GFN1-xTB (tight binding) gives HfZr3Se7S (C2) (remark: doubtful) an electron effective mass m* of 1.63 mₑ.
r²SCAN predicts that Zn5S4Te (I-4m2) has an electron effective mass m* of 0.18 mₑ.
PBE+D3(BJ) predicts that an isolated sheet of Sb4Se3Te3 (Cm) (2-layer slab) has an electron effective mass m* of 0.10 mₑ.
PBE+D3(BJ) gives Ga4TeSe3 (Cm) an electron effective mass m* of 0.11 mₑ.